Computed values

hybrid DFT (HSE06) gives Mg3Zn3S4Se2 (P3m1) (+2% uniaxial strain along [1-100]) a computed band gap Eg of 2.99 eV.
r2SCAN0 predicts that Mg2PbZn2Te5 (R3m) has a computed band gap Eg of 2.33 eV.
r2SCAN+rVV10 gives Mo3S8V (P-6m2) a computed band gap Eg of 0.00 eV.
rMS-RPBEl gives Co2W (C2/m) a computed band gap Eg of 0.00 eV.
hybrid DFT (HSE06) predicts that HfPbS3 (R-3) has a computed band gap Eg of 1.84 eV.
hybrid DFT (HSE06) gives a two-dimensional (2D) nanosheet of Ge2S3Te (+1.6% biaxial strain in its plane) a computed band gap Eg of 0.00 eV.
MS-PBEl predicts that Mo6Nb (Fmmm) has a computed band gap Eg of 0.00 eV.
TASK gives Al2Cl2SSe (Pm) a computed band gap Eg of 5.22 eV.